Computed values

Compound  Symmetry  Functional  Result
YCu2Ge2  I4/mmm  r²SCAN+rVV10  charge-current spin polarization Pj (majority spin positive) 0.0 %
LaPPt  I4₁md  PBEsol with the coupling to phonons  linear specific heat coefficient 4.77 mJ/(mol K²)